Computed values

compound, symmetry, case, experiment, functional, calculated Eg^dir [eV]
orthorhombic strontium calcium silicide (SrCaSi), Pnma, "(010) surface, film thickness 9.8 Å", -, DFT (LDA), 0.319
orthorhombic sodium fluoborate, -, "(001) surface, film thickness 3.5 Å", -, DFT (PBEsol), 7.843
hexagonal carborundum, P-6m2, "2D sheet, 2L", "bulk SiC (cubic, F-43m): smallest direct gap 6.0 eV (300 K)", GLLB-SC, 3.982
TiSiC2, P63mc, -, -, hybrid DFT (HSE06), 2.032